Simulation summary

O vacancy decorated with 2 F atoms near the amorphous Al2O3/amorphous InGaZn4O7 interface, 6.4 Å deep in a-InGaZn4O7, measured from interface 1 by DFT-r2SCAN (remark: one site in one model; a lower structure may be missing; not checked against measurements) → total detachment energy of 2 F to free atoms, Fermi level at the valence band edge of amorphous InGaZn4O7 7.18 eV, binding energy of 2 F relative to free atoms (positive = bound), with the Fermi level at midgap of amorphous InGaZn4O7 8.50 eV